Simulation summary

Formula; Case; Theory; Remark; Binding energy of the In 3d5/2 photoemission line (zero at the Fermi level, calibrated using one measured line) [eV]
bare (111)-oriented iridium surface; In atom (bonded to 3 Cl, and to Ir of the surface) of intact adsorbed InCl3, adsorption density 0.98 nm⁻²; RPBE ΔSCF on r2SCAN+rVV10 geometries; "its lab check passed, but had no case like this; its calibration, in a metal, may not carry over; at best metastable, as a reacted form is lower"; 444.04